| compound | space group | case | functional | result |
|---|---|---|---|---|
| Li4PtO4 | I4/m | - | PBEsol+SOC | D(E) averaged from about 0.2 eV below to about 0.2 eV above EF 0.522 states/eV per atom |
| ordered GaTe0.25S0.75 | C2/m | P1 order with 50% unlike pairs | SevenNet-0+D3(BJ) (machine-learned potential) | V/N 23.6 Å³/atom |